Relaxed structures from a DFT study of a Si dangling bond (backed by three Si) near the interface of HfSiO4 on Si(001)

They can include metastable forms and reference structures, such as a clean host or a free molecule. Learned potentials proposed many of the starting structures, and made any amorphous part.

A reaction's end (ClH4Hf19O88Si123, net moment 1 μB), relaxed in r2SCAN:
235
Lattice="10.8885 0 0 0 10.8885 0 -1.2979 0.0441 32.6726" pbc="T T T"
O 1.183 3.886 0.118
O 3.58 6.843 0.064
O 9.238 1.435 0.152
Si 0.268 5.212 0.449
Si 4.804 5.79 0.429
Si 5.535 10.338 0.495
Si 8.097 2.517 0.62
Si 10.357 0.363 0.678
Si 2.525 7.94 0.72
Si 2.291 2.871 0.791
Si 7.29 8.809 0.91
Si 9.311 4.208 1.715
Si 6.457 1.3 1.782
Si 6.393 6.888 1.846
Si 3.829 4.186 1.925
Si 3.779 9.554 1.878
Si 9.208 9.617 1.927
Si 1.022 1.418 2.071
Si 1.08 6.742 2.056
Si 7.871 5.509 3.092
Si 5.172 2.729 3.176
Si 10.544 8.181 3.245
Si 2.426 0.009 3.269
Si 7.827 0.068 3.295
Si 10.547 2.867 3.287
Si 5.065 8.177 3.312
Si 2.476 5.456 3.397
Si 6.546 4.12 4.519
Si 3.784 1.409 4.588
Si 9.199 1.462 4.622
Si 9.164 6.834 4.579
Si 1.049 9.538 4.604
Si 6.469 9.558 4.627
Si 1.05 4.12 4.687
Si 3.775 6.851 4.73
Si 10.58 0.056 5.934
Si 5.123 0.049 5.973
Si 2.417 2.733 5.989
Si 7.853 2.8 5.976
Si 5.191 5.457 5.957
Si 10.552 5.507 5.971
Si 2.388 8.217 6.023
Si 7.835 8.192 5.971
Si 1.05 1.379 7.347
Si 6.493 1.417 7.315
Si 3.796 4.115 7.308
Si 1.019 6.852 7.343
Si 9.22 9.573 7.293
Si 9.217 4.14 7.352
Si 6.505 6.825 7.359
Si 3.767 9.585 7.358
Si 2.408 0.04 8.728
Si 7.856 0.037 8.652
Si -0.308 2.761 8.696
Si 5.146 2.77 8.678
Si 2.418 5.484 8.651
Si 7.867 5.483 8.733
Si -0.324 8.225 8.681
Si 5.13 8.201 8.703
Si 3.802 1.421 10.043
Si 9.193 1.389 10.034
Si 1.083 4.131 10.033
Si 6.519 9.569 10.045
Si 6.486 4.113 10.074
Si 3.748 6.835 10.05
Si 9.227 6.873 10.061
Si 1.039 9.546 10.066
Si -0.34 0.025 11.384
Si 5.162 0.057 11.392
Si 7.827 2.72 11.424
Si 2.473 2.8 11.394
Si -0.274 5.508 11.379
Si 5.118 5.49 11.414
Si 2.398 8.184 11.437
Si 7.863 8.211 11.434
Si 1.083 1.396 12.635
Si 9.226 4.133 12.667
Si 3.81 9.573 12.723
Si 3.81 4.14 12.834
Si 1.049 6.823 12.831
Si 6.473 6.848 12.772
Si 9.212 9.577 12.809
Si 6.469 1.373 12.852
Si -0.248 2.774 13.93
Si 2.421 0.058 14.007
Si 7.834 5.418 14.047
Si 5.15 8.263 14.145
Si 5.135 2.765 14.245
Si 2.449 5.493 14.209
Si -0.34 8.193 14.172
Si 7.831 10.884 14.217
Si 9.302 1.469 15.297
Si 1.037 4.051 15.42
Si 9.072 6.838 15.437
Si 1.134 9.583 15.407
Si 3.652 1.394 15.505
Si 6.585 4.092 15.581
Si 3.84 6.887 15.552
Si 6.507 9.509 15.687
Si -0.144 0.216 16.611
Si -0.514 5.317 16.586
Si 5.607 5.893 16.718
Si 8.342 2.985 16.797
Si 2.722 8.543 16.82
Si 4.885 10.804 16.822
Si 2.002 2.461 16.885
Si 7.306 7.559 16.89
O 9.344 4.221 17.256
O 0.886 1.294 17.379
O 3.836 9.654 17.523
H 9.961 10.357 17.624
O 0.315 6.195 17.67
O 5.352 0.83 18.105
O 8.19 2.051 18.096
H 5.234 5.538 18.109
O 2.06 8.221 18.282
O 2.378 2.997 18.364
O 7.617 7.548 18.502
Hf 0.575 7.173 19.313
O 3.146 0.65 19.613
Si 4.779 1.006 19.603
O -0.318 0.459 19.827
O 9.905 8.571 19.764
Hf 8.832 1.729 19.948
Hf 3.188 9.422 19.885
Hf 1.512 2.107 19.969
O 9.805 5.892 20.002
O -0.123 3.268 20.134
O 4.152 7.738 20.062
O 5.087 2.453 20.226
O 4.333 5.051 20.237
O 7.508 0.389 20.293
O 1.945 6.258 20.316
O 1.263 9.221 20.342
O 8.314 3.645 20.44
Hf 8.236 7.295 20.362
Si -0.237 9.851 20.498
O 5.198 10.542 20.466
Si 9.706 4.393 20.713
Si 3.519 6.378 20.717
Si 4.238 3.626 21
O 2.696 3.178 21.083
O 7.595 8.992 21.27
Si 6.619 10.366 21.434
O 7.04 6.232 21.651
O 1.391 0.955 21.87
O 3.17 9.761 22.042
O 9.332 1.674 22.092
O -0.637 9.917 22.059
O 9.952 4.732 22.288
O 3.634 6.584 22.296
O 9.294 7.364 22.346
O 4.901 3.889 22.49
O 6.918 0.57 22.646
O 5.733 9.249 22.604
Si 2.673 0.301 22.698
O 3.848 1.352 22.897
Si 8.021 1.673 23.111
Si 9.66 6.035 23.218
Hf 7.343 8.006 23.192
Hf -0.174 0.407 23.296
Hf 6.546 5.047 23.322
Hf 4.13 8.194 23.322
O 7.321 3.106 23.363
O 5.733 6.969 23.9
O 8.247 5.9 24.049
O 2.078 7.981 23.998
O 1.857 10.908 24.083
Hf 4.607 2.667 24.182
O 0.045 6.173 24.179
O 8.916 1.006 24.338
O 7.838 9.139 24.659
Si 1.352 6.805 24.87
O -0.224 10.013 24.918
O 5.695 1.277 25.003
O 5.636 4.381 25.158
O 2.457 5.655 25.196
O 3.948 9.215 25.168
O 3.042 3.103 25.303
Hf 1.743 9.426 25.694
Hf 8.881 10.323 25.769
Si 2.555 4.374 26.186
O 0.979 7.669 26.189
Si 5.922 1.078 26.568
Si 4.519 9.263 26.692
O 7.458 0.651 26.905
O -1.03 1.161 26.929
O 1.093 4.246 26.903
O 5.645 8.151 27.025
O 5.06 10.724 27.081
Hf 5.735 4.41 27.201
O 1.247 10.646 27.169
O 5.64 2.481 27.282
O 3.609 4.591 27.432
O 9.076 9.183 27.369
O 3.173 9.082 27.555
O 7.658 4.68 27.72
Si 0.241 0.768 27.795
O 1.169 1.995 28.393
O 5.212 6.137 28.621
Si 5.842 7.638 28.578
Hf 8.437 1.05 28.656
O 9.62 3.154 28.835
Hf 0.644 4.074 28.754
O 7.446 7.652 28.842
Si 8.537 8.856 28.847
Si 8.699 4.539 28.948
O -0.883 5.565 29.04
O 3.552 0.814 29.099
O -0.549 0.267 29.155
O 7.887 10.213 29.438
O 5.296 3.8 29.52
Si 2.325 1.678 29.598
O 1.671 5.711 29.589
O 4.994 8.571 29.579
Hf 3.715 5.03 29.69
Hf 3.405 9.745 29.678
O 7.161 1.984 29.752
O -1.041 8.469 29.788
O 2.44 3.295 29.891
O 1.658 8.773 29.948
O 7.81 4.41 30.304
Si 6.577 3.328 30.396
Hf 0.242 7.005 30.375
O 1.563 0.692 30.643
Hf 0.209 10.098 30.74
O 3.938 5.371 31.592
O 3.848 10.257 31.596
O -0.807 6.035 31.702
Cl 7.062 6.638 31.651
O 6.115 3.154 31.927
H 6.571 7.847 32.029
O -1.05 10.8 32.031
O 0.387 8.433 32.052
H 1.715 2.212 32.383

A reaction's end (ClH4Hf19O88Si123, net moment 1 μB), relaxed in r2SCAN:
235
Lattice="10.8885 0 0 0 10.8885 0 -1.2979 0.0441 32.6726" pbc="T T T"
O 9.235 1.424 0.147
O 1.175 3.822 0.129
O 3.582 6.851 0.051
Si 0.286 5.173 0.431
Si 4.806 5.797 0.415
Si 7.751 8.373 0.547
Si 5.387 10.425 0.532
Si 8.107 2.52 0.614
Si 10.363 0.365 0.689
Si 2.503 7.922 0.708
Si 2.304 2.831 0.797
Si 9.324 4.198 1.718
Si 6.462 1.297 1.766
Si 6.395 6.925 1.789
Si 3.838 4.175 1.901
Si 3.712 9.55 1.889
Si 9.217 9.589 1.896
Si 1.073 6.716 2.042
Si 1.02 1.412 2.09
Si 7.861 5.517 3.063
Si 5.178 2.726 3.168
Si 10.556 8.176 3.236
Si 7.824 0.033 3.251
Si 10.547 2.862 3.295
Si 5.08 8.203 3.268
Si 2.397 10.889 3.301
Si 2.485 5.442 3.377
Si 6.553 4.119 4.506
Si 3.787 1.405 4.582
Si 9.195 1.428 4.595
Si 9.165 6.827 4.559
Si 1.042 9.516 4.624
Si 6.474 9.557 4.611
Si 1.059 4.115 4.683
Si 3.801 6.847 4.689
Si 10.572 0.042 5.936
Si 5.197 5.453 5.943
Si 5.128 0.045 5.963
Si 2.422 2.727 5.985
Si 7.86 2.783 5.952
Si 10.554 5.503 5.958
Si 2.409 8.198 6.009
Si 7.837 8.185 5.955
Si 1.051 1.37 7.338
Si 6.498 1.412 7.304
Si 3.801 4.113 7.299
Si 9.222 4.126 7.333
Si 1.029 6.843 7.33
Si 6.508 6.82 7.348
Si 3.774 9.575 7.348
Si 9.214 9.564 7.29
Si 7.855 0.032 8.648
Si 2.421 5.476 8.646
Si 2.411 0.031 8.717
Si -0.305 2.754 8.688
Si 5.15 2.766 8.669
Si 7.872 5.472 8.716
Si -0.318 8.217 8.67
Si 5.135 8.195 8.697
Si 3.804 1.414 10.033
Si 9.195 1.383 10.028
Si 1.086 4.123 10.027
Si 3.751 6.829 10.044
Si 9.233 6.862 10.049
Si 6.52 9.564 10.042
Si 6.491 4.108 10.065
Si 1.042 9.54 10.058
Si -0.337 0.019 11.378
Si 5.163 0.051 11.387
Si 7.83 2.715 11.418
Si 2.475 2.792 11.388
Si -0.272 5.501 11.373
Si 5.122 5.485 11.407
Si 2.4 8.179 11.431
Si 7.869 8.203 11.425
Si 1.085 1.39 12.632
Si 9.228 4.128 12.663
Si 3.81 9.569 12.72
Si 6.47 1.369 12.847
Si 3.813 4.135 12.828
Si 1.05 6.818 12.826
Si 6.476 6.843 12.766
Si 9.214 9.571 12.803
Si -0.247 2.769 13.928
Si 2.422 0.053 14.006
Si 7.836 5.413 14.044
Si 5.151 8.259 14.14
Si 5.137 2.76 14.242
Si 2.451 5.489 14.205
Si -0.338 8.188 14.168
Si 7.832 10.878 14.211
Si 9.302 1.463 15.295
Si 1.039 4.048 15.418
Si 9.072 6.834 15.434
Si 1.134 9.578 15.406
Si 3.652 1.391 15.505
Si 3.841 6.885 15.55
Si 6.587 4.088 15.579
Si 6.507 9.507 15.684
Si -0.145 0.21 16.61
Si -0.512 5.315 16.585
Si 5.608 5.89 16.716
Si 8.344 2.982 16.797
Si 2.722 8.54 16.822
Si 4.884 10.802 16.822
Si 2 2.458 16.886
Si 7.307 7.557 16.889
O 9.347 4.217 17.253
O 0.885 1.289 17.376
O 3.835 9.653 17.524
H 9.963 10.352 17.627
O 0.313 6.194 17.673
O 5.349 0.828 18.107
O 8.192 2.054 18.101
H 5.234 5.536 18.107
O 2.058 8.222 18.284
O 2.369 2.995 18.367
O 7.617 7.55 18.502
Hf 0.572 7.176 19.314
O 3.142 0.653 19.616
Si 4.774 1.009 19.604
O -0.321 0.463 19.836
O 9.902 8.575 19.769
Hf 3.184 9.425 19.889
Hf 8.829 1.734 19.955
Hf 1.508 2.108 19.975
O 9.801 5.895 20.006
O -0.126 3.272 20.142
O 4.148 7.742 20.07
O 5.083 2.458 20.223
O 4.325 5.057 20.241
O 7.503 0.395 20.298
O 1.938 6.263 20.323
O 1.26 9.226 20.345
O 8.312 3.649 20.45
Hf 8.233 7.301 20.363
Si -0.24 9.854 20.506
O 5.193 10.547 20.47
Si 9.704 4.398 20.72
Si 3.512 6.383 20.724
Si 4.234 3.63 20.999
O 2.694 3.179 21.087
O 7.589 8.997 21.272
Si 6.614 10.372 21.439
O 7.036 6.238 21.654
O 1.384 0.958 21.882
O 3.164 9.765 22.049
O 9.329 1.674 22.104
O -0.638 9.917 22.067
O 9.953 4.74 22.294
O 3.627 6.59 22.304
O 9.29 7.37 22.348
O 4.901 3.893 22.488
O 5.728 9.255 22.61
Si 2.665 0.303 22.707
O 6.911 0.577 22.651
O 3.841 1.354 22.906
Si 8.017 1.676 23.12
Si 9.657 6.044 23.222
Hf 7.34 8.012 23.195
Hf -0.183 0.407 23.309
Hf 6.547 5.051 23.323
Hf 4.126 8.2 23.331
O 7.324 3.114 23.367
O 5.731 6.974 23.904
O 2.073 7.996 24.009
O 8.244 5.907 24.052
O 1.852 10.91 24.096
Hf 4.598 2.678 24.179
O 0.04 6.188 24.186
O 8.906 1.003 24.348
O 7.838 9.145 24.662
Si 1.348 6.817 24.875
O -0.23 10.02 24.941
O 5.7 1.302 25.004
O 5.628 4.392 25.157
O 2.454 5.664 25.194
O 3.952 9.21 25.183
O 3.035 3.111 25.305
Hf 1.739 9.436 25.713
Hf 8.869 10.323 25.789
Si 2.55 4.384 26.184
O 0.982 7.675 26.201
Si 5.922 1.101 26.569
Si 4.521 9.285 26.706
O 7.451 0.663 26.915
O -1.042 1.175 26.94
O 1.088 4.256 26.9
O 5.657 8.191 27.07
O 5.046 10.755 27.074
Hf 5.731 4.432 27.198
O 1.216 10.63 27.206
O 5.653 2.503 27.288
O 3.607 4.605 27.427
O 9.014 9.176 27.392
O 3.172 9.109 27.565
O 7.65 4.726 27.705
Si 0.223 0.779 27.811
O 1.158 2.01 28.387
O 5.194 6.162 28.636
Si 5.818 7.665 28.622
Hf 8.422 1.086 28.668
Hf 0.629 4.095 28.75
O 9.599 3.208 28.847
Si 8.684 4.603 28.944
Si 8.502 8.88 28.888
O -0.887 5.617 29.006
O 7.41 7.672 28.952
O 3.564 0.843 29.093
O -0.574 0.302 29.175
O 5.29 3.821 29.521
O 7.865 10.253 29.458
Si 2.324 1.693 29.584
O 1.674 5.727 29.561
O 4.948 8.588 29.612
Hf 3.705 5.044 29.682
Hf 3.371 9.777 29.684
O 7.194 2.064 29.776
O -1.058 8.497 29.802
O 2.425 3.308 29.892
O 1.644 8.771 29.944
O 7.774 4.537 30.294
Hf 0.249 7.015 30.35
Si 6.585 3.404 30.405
O 1.579 0.665 30.604
Hf 0.191 10.097 30.739
O 3.964 5.4 31.577
O 3.814 10.278 31.625
O -0.701 5.955 31.67
O 6.138 3.208 31.938
O 0.368 8.425 32.043
O -1.026 10.822 32.044
Cl 7.543 6.989 32.128
H 5.942 9.207 32.077
H 1.72 2.156 32.392

A reaction's end (ClH4Hf19O88Si123, net moment 1 μB), relaxed in r2SCAN:
235
Lattice="10.8885 0 0 0 10.8885 0 -1.2979 0.0441 32.6726" pbc="T T T"
O 9.245 1.447 0.148
O 1.21 3.9 0.111
O 3.584 6.847 0.055
Si 4.815 5.801 0.434
Si 0.286 5.217 0.459
Si 5.559 10.332 0.489
Si 8.111 2.53 0.632
Si 10.357 0.369 0.685
Si 2.538 7.947 0.725
Si 2.305 2.875 0.796
Si 7.311 8.802 0.849
Si 9.33 4.216 1.726
Si 6.465 1.303 1.776
Si 6.407 6.908 1.831
Si 3.84 4.194 1.927
Si 3.794 9.565 1.873
Si 9.201 9.618 1.912
Si 1.028 1.425 2.071
Si 1.092 6.751 2.06
Si 7.876 5.522 3.087
Si 5.184 2.734 3.174
Si 10.546 8.193 3.237
Si 2.435 0.013 3.264
Si 7.838 0.07 3.287
Si 10.557 2.87 3.296
Si 5.078 8.183 3.304
Si 2.486 5.461 3.4
Si 6.555 4.129 4.516
Si 3.793 1.414 4.585
Si 9.201 1.465 4.624
Si 9.171 6.843 4.575
Si 1.054 9.545 4.599
Si 6.478 9.566 4.62
Si 1.059 4.126 4.691
Si 3.785 6.862 4.727
Si 10.586 0.062 5.933
Si 5.131 0.054 5.97
Si 2.426 2.738 5.989
Si 7.86 2.809 5.976
Si 5.197 5.464 5.955
Si 10.557 5.515 5.969
Si 2.393 8.224 6.02
Si 7.841 8.2 5.968
Si 1.056 1.384 7.346
Si 6.499 1.423 7.313
Si 3.804 4.121 7.308
Si 1.025 6.859 7.342
Si 9.226 9.579 7.292
Si 9.222 4.148 7.352
Si 6.512 6.832 7.357
Si 3.772 9.591 7.355
Si 2.423 5.489 8.65
Si 2.413 0.045 8.727
Si 7.861 0.043 8.65
Si -0.303 2.766 8.694
Si 5.151 2.775 8.678
Si 7.872 5.49 8.733
Si -0.32 8.229 8.682
Si 5.134 8.206 8.701
Si 3.807 1.425 10.043
Si 9.197 1.394 10.033
Si 1.088 4.136 10.032
Si 3.753 6.84 10.049
Si 6.523 9.574 10.044
Si 6.491 4.118 10.074
Si 9.232 6.878 10.062
Si 1.044 9.551 10.066
Si -0.337 0.028 11.384
Si 5.166 0.06 11.392
Si 7.831 2.723 11.424
Si 2.476 2.803 11.394
Si -0.271 5.511 11.379
Si 5.121 5.494 11.414
Si 2.401 8.188 11.436
Si 7.866 8.216 11.434
Si 1.086 1.399 12.636
Si 9.23 4.136 12.668
Si 3.813 9.577 12.724
Si 3.813 4.143 12.834
Si 1.052 6.826 12.832
Si 6.476 6.851 12.772
Si 9.215 9.581 12.809
Si 6.472 1.377 12.853
Si -0.246 2.776 13.932
Si 2.423 0.06 14.008
Si 7.836 5.419 14.048
Si 5.151 8.265 14.145
Si 5.137 2.766 14.246
Si 2.45 5.494 14.209
Si -0.338 8.195 14.172
Si 7.834 10.886 14.218
Si 9.305 1.47 15.301
Si 1.04 4.052 15.422
Si 9.073 6.839 15.436
Si 1.136 9.585 15.41
Si 3.653 1.395 15.508
Si 6.588 4.092 15.583
Si 3.842 6.888 15.551
Si 6.509 9.511 15.687
Si -0.142 0.216 16.616
Si -0.514 5.317 16.586
Si 5.608 5.894 16.719
Si 8.343 2.986 16.8
Si 2.723 8.541 16.821
Si 4.885 10.802 16.823
Si 2.003 2.461 16.889
Si 7.308 7.559 16.889
O 9.345 4.222 17.259
O 0.887 1.295 17.389
O 3.836 9.652 17.527
H 9.962 10.357 17.629
O 0.314 6.196 17.671
O 5.351 0.827 18.109
O 8.19 2.055 18.103
H 5.236 5.542 18.11
O 2.063 8.217 18.285
O 2.378 2.997 18.37
O 7.617 7.547 18.502
Hf 0.573 7.172 19.314
O 3.142 0.645 19.617
Si 4.775 1.002 19.605
O -0.322 0.456 19.834
O 9.902 8.568 19.768
Hf 3.186 9.416 19.882
Hf 8.828 1.728 19.954
Hf 1.507 2.099 19.967
O 9.803 5.888 20.004
O -0.127 3.262 20.137
O 4.148 7.733 20.073
O 5.083 2.448 20.228
O 4.325 5.046 20.24
O 7.504 0.386 20.298
O 1.938 6.254 20.32
O 1.26 9.219 20.342
Hf 8.234 7.292 20.359
O 8.311 3.642 20.452
Si -0.24 9.847 20.503
O 5.194 10.537 20.468
Si 9.705 4.39 20.717
Si 3.511 6.372 20.723
Si 4.23 3.62 21
O 2.69 3.169 21.086
O 7.591 8.986 21.27
Si 6.615 10.361 21.436
O 7.037 6.225 21.651
O 1.384 0.947 21.878
O 3.166 9.754 22.045
O 9.328 1.667 22.103
O -0.639 9.909 22.065
O 9.956 4.73 22.291
O 3.624 6.574 22.303
O 9.288 7.359 22.348
O 4.896 3.882 22.489
O 5.729 9.241 22.605
Si 2.666 0.292 22.702
O 6.912 0.561 22.651
O 3.842 1.344 22.899
Si 8.016 1.663 23.119
Si 9.655 6.032 23.22
Hf 7.338 7.999 23.191
Hf -0.179 0.398 23.304
Hf 6.543 5.04 23.315
Hf 4.124 8.188 23.322
O 7.313 3.096 23.371
O 5.73 6.959 23.898
O 8.242 5.89 24.049
O 2.074 7.983 24.005
O 1.856 10.899 24.092
Hf 4.599 2.66 24.179
O 0.037 6.176 24.185
O 8.907 0.991 24.346
O 7.836 9.125 24.663
Si 1.345 6.806 24.872
O -0.227 10.006 24.931
O 5.683 1.272 25.007
O 5.624 4.375 25.157
O 2.449 5.652 25.191
O 3.96 9.199 25.173
O 3.037 3.101 25.306
Hf 1.751 9.421 25.707
Hf 8.876 10.307 25.777
Si 2.548 4.375 26.183
O 0.978 7.665 26.196
Si 5.917 1.072 26.57
Si 4.523 9.251 26.7
O 7.454 0.65 26.906
O -1.037 1.156 26.935
O 1.09 4.249 26.907
O 5.65 8.143 27.05
O 5.063 10.714 27.087
Hf 5.716 4.405 27.189
O 1.241 10.642 27.18
O 5.638 2.476 27.286
O 3.604 4.602 27.427
O 9.038 9.17 27.387
O 3.167 9.079 27.548
O 7.649 4.686 27.688
Si 0.236 0.766 27.8
O 1.156 2 28.394
O 5.215 6.128 28.648
Si 5.83 7.636 28.607
Hf 8.435 1.044 28.653
O 9.605 3.167 28.834
Hf 0.639 4.081 28.757
Si 8.7 4.555 28.901
O 7.43 7.641 28.909
Si 8.518 8.855 28.876
O -0.893 5.58 29.018
O 3.55 0.826 29.091
O -0.558 0.268 29.16
O 7.87 10.221 29.449
O 5.273 3.787 29.525
Si 2.32 1.684 29.593
O 1.662 5.715 29.592
O 4.967 8.57 29.587
Hf 3.701 5.038 29.699
Hf 3.393 9.758 29.689
O 7.19 2.019 29.757
O -1.051 8.475 29.804
O 2.43 3.301 29.888
O 1.65 8.773 29.951
O 7.775 4.474 30.266
Si 6.555 3.332 30.394
Hf 0.245 7.02 30.388
O 1.563 0.691 30.634
Hf 0.205 10.104 30.75
H 7.518 5.729 31.098
O 3.946 5.376 31.591
O 3.837 10.273 31.593
O -0.82 6.028 31.692
O 6.144 3.193 31.935
Cl 7.077 6.723 31.881
O -1.046 10.814 32.034
O 0.387 8.433 32.058
H 1.731 2.211 32.391

A reaction's end (ClH4Hf19O88Si123, net moment 1 μB), relaxed in r2SCAN:
235
Lattice="10.8885 0 0 0 10.8885 0 -1.2979 0.0441 32.6726" pbc="T T T"
O 3.662 6.881 0.104
O 9.225 1.421 0.179
Si 0.282 5.381 0.165
O 0.751 3.82 0.298
Si 4.811 5.753 0.422
Si 5.601 10.191 0.449
Si 8.094 2.506 0.649
Si 10.32 0.324 0.704
Si 2.535 7.931 0.689
Si 2.041 2.901 0.753
Si 7.399 8.579 0.789
Si 6.428 1.231 1.72
Si 3.727 4.128 1.829
Si 6.387 6.796 1.89
Si 3.802 9.507 1.868
Si 9.153 9.577 1.947
Si 1.003 6.721 1.965
Si 0.985 1.351 2.109
Si 9.131 3.989 2.11
Si 5.093 2.667 3.104
Si 10.509 8.138 3.229
Si 7.784 0.037 3.293
Si 2.404 5.421 3.319
Si 7.768 5.454 3.256
Si 5.052 8.122 3.317
Si 2.428 10.839 3.266
Si 10.547 2.727 3.445
Si 3.756 1.369 4.585
Si 6.422 4.03 4.562
Si 9.148 6.806 4.615
Si 1.025 9.478 4.596
Si 6.444 9.516 4.633
Si 9.144 1.35 4.701
Si 1.047 4.094 4.712
Si 3.719 6.787 4.693
Si 5.094 0.008 5.975
Si 2.404 2.696 6.004
Si 7.794 2.739 5.997
Si 5.103 5.401 5.978
Si 10.529 5.466 5.993
Si 2.36 8.161 6.014
Si 7.81 8.161 5.992
Si 10.554 10.851 5.972
Si 1.021 1.333 7.346
Si 6.456 1.359 7.343
Si 6.461 6.777 7.349
Si 9.194 9.51 7.338
Si 3.752 4.066 7.355
Si 9.176 4.093 7.352
Si 0.998 6.809 7.36
Si 3.735 9.537 7.352
Si -0.34 2.718 8.696
Si 5.12 2.725 8.704
Si 2.382 5.443 8.681
Si 7.832 5.444 8.73
Si -0.344 8.169 8.71
Si 5.101 8.161 8.703
Si 2.383 10.887 8.728
Si 7.832 10.881 8.676
Si 9.169 1.353 10.046
Si 1.045 4.087 10.047
Si 3.772 1.376 10.056
Si 6.465 4.075 10.085
Si 3.725 6.799 10.06
Si 9.197 6.822 10.074
Si 1.018 9.51 10.076
Si 6.491 9.524 10.057
Si 5.14 0.019 11.403
Si 7.81 2.688 11.435
Si 2.447 2.764 11.403
Si -0.304 5.466 11.395
Si 5.101 5.458 11.421
Si 2.379 8.153 11.445
Si 7.843 8.173 11.443
Si -0.358 10.881 11.392
Si 1.062 1.363 12.647
Si 9.204 4.096 12.686
Si 3.79 9.539 12.735
Si 3.791 4.11 12.838
Si 1.029 6.792 12.836
Si 6.456 6.813 12.782
Si 9.195 9.546 12.813
Si 6.45 1.342 12.858
Si -0.264 2.744 13.944
Si 2.406 0.03 14.015
Si 7.819 5.39 14.061
Si 5.123 2.741 14.249
Si 2.436 5.469 14.213
Si -0.353 8.167 14.176
Si 5.136 8.234 14.151
Si 7.82 10.858 14.22
Si 9.286 1.442 15.311
Si 1.025 4.031 15.424
Si 9.061 6.816 15.442
Si 1.119 9.559 15.415
Si 3.642 1.372 15.504
Si 6.57 4.069 15.594
Si 3.829 6.863 15.56
Si 6.497 9.485 15.686
Si -0.154 0.194 16.622
Si -0.517 5.304 16.595
Si 5.599 5.876 16.729
Si 8.334 2.972 16.805
Si 2.72 8.529 16.821
Si 4.883 10.79 16.817
Si 1.996 2.442 16.881
Si 7.3 7.543 16.894
O 9.338 4.208 17.26
O 0.883 1.276 17.374
O 3.833 9.645 17.523
H 9.96 10.342 17.647
O 0.315 6.185 17.674
O 5.363 0.818 18.094
O 8.187 2.051 18.111
H 5.227 5.525 18.12
O 2.066 8.213 18.286
O 2.378 2.987 18.355
O 7.625 7.549 18.504
Hf 0.588 7.172 19.314
O 3.167 0.657 19.613
Si 4.8 1.011 19.594
O -0.294 0.471 19.835
O 9.928 8.583 19.766
Hf 3.202 9.43 19.88
Hf 8.856 1.741 19.954
Hf 1.534 2.115 19.977
O 9.821 5.9 20.008
O -0.101 3.28 20.141
O 4.165 7.748 20.065
O 5.111 2.466 20.199
O 4.348 5.067 20.221
O 7.534 0.402 20.299
O 1.957 6.263 20.323
O 1.284 9.23 20.346
Hf 8.26 7.312 20.359
O 8.336 3.656 20.455
Si -0.214 9.861 20.505
O 5.224 10.555 20.464
Si 9.728 4.404 20.723
Si 3.532 6.386 20.718
Si 4.268 3.64 20.98
O 2.728 3.189 21.077
O 7.631 9.009 21.271
Si 6.644 10.379 21.436
O 7.071 6.251 21.646
O 1.424 0.969 21.874
O 3.196 9.771 22.038
O 9.358 1.69 22.097
O -0.606 9.933 22.067
O 9.986 4.747 22.296
O 3.655 6.588 22.297
O 9.328 7.38 22.348
O 4.947 3.907 22.46
O 5.767 9.263 22.597
Si 2.708 0.312 22.698
O 6.946 0.581 22.652
O 3.896 1.354 22.879
Si 8.048 1.685 23.116
Si 9.7 6.055 23.222
Hf 7.383 8.029 23.196
Hf -0.141 0.427 23.301
Hf 6.582 5.071 23.309
Hf 4.162 8.21 23.308
O 7.33 3.11 23.367
O 5.77 6.985 23.89
O 8.283 5.915 24.047
O 2.121 8.012 24.014
O 1.894 0.046 24.087
Hf 4.677 2.672 24.143
O 0.09 6.197 24.179
O 8.948 1.029 24.343
O 7.881 9.164 24.659
Si 1.394 6.831 24.878
O -0.185 10.048 24.93
O 5.738 1.297 25.017
O 5.681 4.399 25.142
O 4.01 9.284 25.117
O 3.111 3.128 25.25
O 2.516 5.692 25.194
Hf 1.786 9.459 25.706
Hf 8.917 10.351 25.778
Si 2.628 4.386 26.151
O 1.013 7.696 26.196
Si 5.975 1.107 26.58
Si 4.572 9.307 26.641
O 1.157 4.236 26.843
O 7.507 0.673 26.909
O -0.996 1.219 26.939
O 5.696 8.185 26.955
O 5.102 10.757 27.094
Hf 5.806 4.441 27.171
O 1.258 10.671 27.195
O 5.743 2.509 27.312
O 3.683 4.576 27.401
O 9.118 9.213 27.374
O 3.201 9.127 27.469
O 7.729 4.766 27.644
Si 0.27 0.818 27.808
O 1.204 2.046 28.396
Si 5.88 7.683 28.512
O 5.272 6.174 28.57
Hf 8.473 1.137 28.66
Hf 0.71 4.15 28.698
O 9.681 3.287 28.816
O 7.473 7.708 28.839
Si 8.771 4.684 28.879
O -0.797 5.701 28.91
Si 8.561 8.925 28.853
O 3.6 0.9 29.091
O -0.529 0.354 29.18
O 1.819 5.81 29.373
O 7.904 10.294 29.409
O 5.392 3.858 29.546
O 4.993 8.628 29.458
Si 2.358 1.742 29.6
Hf 3.44 9.821 29.61
Hf 3.791 5.062 29.657
O 7.324 2.137 29.837
O -1.023 8.547 29.8
O 1.681 8.856 29.832
O 2.475 3.361 29.886
Hf 0.427 7.125 30.149
O 7.863 4.653 30.236
Si 6.707 3.494 30.428
O 1.623 0.725 30.638
Hf 0.226 10.158 30.76
O -0.179 5.922 31.528
O 3.975 5.407 31.568
O 3.886 10.186 31.551
Cl 6.937 7.833 31.734
O 6.287 3.34 31.98
O 0.501 8.474 31.978
O -1.044 10.801 32.061
H 1.318 2.334 32.211
H 8.427 5.487 32.563
